Formula  System  Functional  Remark  Result
am-InGaZnO4  H atom (of a hydroxyl; nearest O at 0.975 and 2.06 Å; its O has Ga at 1.92 Å (which has 4 O), In at 2.22 Å (6 O)) at interstitial H (charge -1; as a hydroxyl; nearest metals Ga at 2.4 Å, Zn at 2.7 Å, In at 2.7 Å, Ga at 2.9 Å and Ga at 3.0 Å)  r2SCAN meta-GGA  such values missed their lab check, which had only other elements; a learned potential made the glass; metals trap two of the electrons, and in HSE06 such forms are almost never as stable as charge +1; includes a lasting rearrangement of the glass  ²H C_Q 0.268 MHz; quadrupole asymmetry parameter η 0.08
alpha-quartz silica  point defect V_O, total magnetic moment 0 μB for q = 0 and 1 μB for q = -1  DD-r2SCAN  the same atoms are lower as another defect; such values missed their lab check  vertical photoionization energy for electron emission from charge state -1 3.02 eV; vertical PL energy, valence band hole captured by the defect at q = -1 7.56 eV